r2SCAN predicts that Mn$_{Co}$ (site 2 of 4) in monoclinic Co$_{4}$Si$_{5}$ (P2$_{1}$/m) (1 in 16) has a lattice constant a of 5.573 Å, a lattice parameter b of 3.340 Å, a lattice parameter c of 11.71 Å, a mean dopant-site bond length (CN = 7) of 2.392 Å and a ΔV/V (per-atom volumes) of 0.470 %.
r²SCAN+rVV10 gives Sb$_{Te}$ (next to 2 Mo and 1 W) in monoclinic WMo$_{3}$Se$_{6}$Te$_{2}$ (Pm) (1 in 4) a lattice constant a of 5.823 Å, a lattice parameter b of 3.318 Å, a lattice parameter c of 13.60 Å, a mean dopant-site bond length (CN = 3) of 2.772 Å and a ΔV/V (per-atom volumes) of -0.456 %.
r2SCAN predicts that W$_{Mo}$ in hexagonal MoRu$_{5}$ (P$\bar{6}$m2) (16.7% W) (remark: doubtful: differences from other cells or methods may come from unequal k-meshes, smearings or other settings) has a lattice constant a of 2.722 Å and a lattice parameter c of 25.93 Å.
r2SCAN gives Sr$_{La}$ in tetragonal CaLa$_{2}$Cu$_{3}$ (P4/mmm) (1 in 8) a lattice constant a of 3.605 Å, a lattice parameter c of 10.94 Å, a mean dopant-site bond length (CN = 8) of 3.300 Å and a ΔV/V (per-atom volumes) of 0.487 %.